First-principles data

beta-Ga2O3 (C2/m, no. 12), magnesium substitutional on gallium paired with a silicon substitutional on gallium, charge +1, spin 1/2, on the Ga site with 4 O at a mean 1.84 Å and the Ga site with 6 O at a mean 2.00 Å, about C1 symmetry, nucleus: Mg with 6 O at 2.00 to 2.14 Å, part of the defect, 2.14 Å from the atom with the most spin / PBEsol on HSE06 geometries / net unpaired spin inside the atomic Voronoi polyhedron -0.002 electrons
HfO2 (Pca21, no. 29), nitrogen substitutional on oxygen paired with a scandium substitutional on hafnium, charge +3, spin 1/2, on the O site with 3 Hf at a mean 2.10 Å, about C1 symmetry, nucleus: Hf with 6 O at 2.04 to 2.23 Å and 1 N at 2.30 Å, 2.3 Å from the atom with the most spin / DD-PBE0 on HSE06 geometries (remark: the electron may be partly the host's own) / net unpaired spin inside the atomic Voronoi polyhedron 0.003 electrons
hexagonal La2O3 (P-3m1), Hf on La's site next to N on O's site, charge +1, spin 1/2, on the O site with 6 La at a mean 2.73 Å, about C1 symmetry, nucleus: Hf with 5 O at 2.04 to 2.19 Å and 1 N at 2.32 Å, part of the defect, 2.32 Å from the atom with the most spin / PBEsol on HSE06 geometries (remark: this charge is never the stable one) / net unpaired spin inside the atomic Voronoi polyhedron -0.011 electrons
zinc-blende SiGe (F-43m), Cr on Si's site, an ordered alloy, charge -1, spin 3/2, about C3v symmetry, nucleus: Si with 4 Ge at 2.40 to 2.41 Å, 3.91 Å from the atom with the most spin, mean of 6 alike / r2SCAN on HSE06 geometries (remark: may be spin-contaminated) / net unpaired spin inside the atomic Voronoi polyhedron -0.008 electrons
4H-SiC (P63mc, no. 186), phosphorus substitutional on carbon paired with a vanadium substitutional on silicon, 4H polytype, charge 0, spin 1, on the quasi-cubic site of C and the quasi-cubic site of Si, about C3v symmetry, nucleus: C with 4 Si at 1.87 to 1.89 Å, 4.03 Å from the atom with the most spin, mean of 6 alike / r2SCAN on HSE06 geometries / net unpaired spin inside the atomic Voronoi polyhedron 0.007 electrons
hafnon (HfSiO4), phosphorus substitutional on silicon paired with a titanium substitutional on hafnium, charge -3, spin 1, about C1 symmetry, nucleus: Si with 4 O at 1.65 to 1.74 Å and 1 P at 2.33 Å, 3.53 Å from the atom with the most spin / r2SCAN on HSE06 geometries / net unpaired spin inside the atomic Voronoi polyhedron 0.006 electrons
Si, rhodium interstitial, charge +1, spin 1, about Td symmetry, nucleus: Si with 4 Si at 2.33 to 2.40 Å and 1 Rh at 2.48 Å, 2.48 Å from the atom with the most spin, mean of 4 alike / DD-PBE0 on HSE06 geometries / net unpaired spin inside the atomic Voronoi polyhedron 0.103 electrons
AlN, germanium substitutional on aluminum paired with a zirconium substitutional on aluminum, charge +1, spin 1/2, about Cs symmetry, nucleus: Zr with 5 N at 2.04 to 2.71 Å, part of the defect and with the most spin / DD-PBE0 on HSE06 geometries (remark: this charge is never the stable one) / net unpaired spin inside the atomic Voronoi polyhedron 0.602 electrons
monoclinic ZrO2 (P21/c, no. 14), scandium substitutional on zirconium paired with an yttrium substitutional on zirconium, charge -1, spin 1/2, about C1 symmetry, nucleus: Sc with 7 O at 2.08 to 2.28 Å, part of the defect, 2.15 Å from the atom with the most spin / PBEsol on HSE06 geometries (remark: this charge is never the stable one) / net unpaired spin inside the atomic Voronoi polyhedron -0.011 electrons
InP, sodium substitutional on indium, charge -1, spin 1/2, about C3v symmetry, nucleus: In with 4 P at 2.55 to 2.57 Å, 2.56 Å from the atom with the most spin, mean of 3 alike / DD-PBE0 on HSE06 geometries / net unpaired spin inside the atomic Voronoi polyhedron -0.003 electrons
HfZrO4 (Pc), Sc on Hf's site, polar orthorhombic phase, Hf and Zr in alternate (001) planes, charge +1, spin 1, about C1 symmetry, nucleus: Sc with 7 O at 2.08 to 2.25 Å, part of the defect, 2.15 Å from the atom with the most spin / DD-PBE0 on HSE06 geometries (remark: a lower, rearranged state exists) / net unpaired spin inside the atomic Voronoi polyhedron -0.019 electrons
Ge, iron interstitial, at the measured lattice, charge +1, spin 3/2, about C3v symmetry, nucleus: Ge with 4 Ge at 2.43 to 2.49 Å and 1 Fe at 2.57 Å, 2.57 Å from the atom with the most spin / PBEsol on HSE06 geometries / net unpaired spin inside the atomic Voronoi polyhedron 0.020 electrons
GaAs, tellurium substitutional on arsenic paired with a gallium monovacancy, charge 0, spin 1, about C3v symmetry, nucleus: Ga with 4 As at 2.45 to 2.46 Å, 4.85 Å from the atom with the most spin, mean of 3 alike / r2SCAN on HSE06 geometries (remark: the ground state is unsure; probably depends on the cell's size) / net unpaired spin inside the atomic Voronoi polyhedron -0.001 electrons
θ-Al2O3, gallium substitutional on aluminum paired with an oxygen monovacancy, charge -1, spin 1/2, on the Al site with 4 O at a mean 1.77 Å and the O site with 3 Al at a mean 1.79 Å, about C1 symmetry, nucleus: Al with 5 O at 1.89 to 2.05 Å, with the most spin / PBEsol on HSE06 geometries / net unpaired spin inside the atomic Voronoi polyhedron 0.243 electrons
rutile SnO2 (P42/mnm, no. 136), tantalum substitutional on tin paired with a tin monovacancy, charge -2, spin 1/2, about C1 symmetry, nucleus: Sn with 6 O at 2.06 to 2.08 Å, 3.57 Å from the atom with the most spin / HSE06 hybrid DFT / net unpaired spin inside the atomic Voronoi polyhedron -0.001 electrons / spin-up minus spin-down s occupation in the atom's PAW sphere -0.001 electrons / site-projected net spin of p character (PAW sphere) -0.001 electrons
GaP, gallium on the phosphorus site, charge 0, spin 1, about C3v symmetry, nucleus: Ga with 4 P at 2.35 to 2.36 Å, 6.05 Å from the atom with the most spin, mean of 3 alike / r2SCAN on HSE06 geometries (remark: the ground state is unsure) / net unpaired spin inside the atomic Voronoi polyhedron 0.010 electrons
cubic Y2O3 (Ia-3, no. 206), nitrogen substitutional on oxygen paired with a nitrogen substitutional on oxygen, charge +1, spin 1/2, about C2 symmetry, nucleus: Y with 5 O at 2.23 to 2.30 Å and 1 N at 2.46 Å, 2.46 Å from the atom with the most spin, mean of 4 alike / PBEsol on HSE06 geometries / net unpaired spin inside the atomic Voronoi polyhedron 0.026 electrons
α-quartz SiO2, tin substitutional on silicon paired with a tin substitutional on silicon, charge -1, spin 1/2, about C1 symmetry, nucleus: Sn with 4 O at 1.94 to 2.03 Å, part of the defect, 2.03 Å from the atom with the most spin / DD-PBE0 on HSE06 geometries (remark: a lower, rearranged state exists) / net unpaired spin inside the atomic Voronoi polyhedron 0.243 electrons
β-Si3N4, silver substitutional on silicon, charge -1, spin 1, about Cs symmetry, nucleus: Si with 4 N at 1.69 to 1.74 Å, 3.19 Å from the atom with the most spin, mean of 2 alike / DD-PBE0 on HSE06 geometries / net unpaired spin inside the atomic Voronoi polyhedron 0.008 electrons
cubic In2O3, carbon substitutional on oxygen, charge +3, spin 1/2, about C1 symmetry, nucleus: C with 2 O at 1.28 Å and 1 In at 2.12 Å, part of the defect, 2.12 Å from the atom with the most spin / r2SCAN on HSE06 geometries (remark: this charge is never the stable one) / net unpaired spin inside the atomic Voronoi polyhedron 0.071 electrons
C (Fd-3m), Al on C's site next to a vacancy of C, charge -1, spin 1, about D3d symmetry, nucleus: C with 4 C at 1.53 to 1.55 Å, 2.45 Å from the atom with the most spin, mean of 12 alike / r2SCAN on HSE06 geometries / net unpaired spin inside the atomic Voronoi polyhedron 0.018 electrons
GaN, manganese substitutional on gallium paired with a scandium substitutional on gallium, charge +2, spin 1, about Cs symmetry, nucleus: Mn with 4 N at 1.78 to 1.81 Å, part of the defect and with the most spin / r2SCAN on HSE06 geometries / net unpaired spin inside the atomic Voronoi polyhedron 1.941 electrons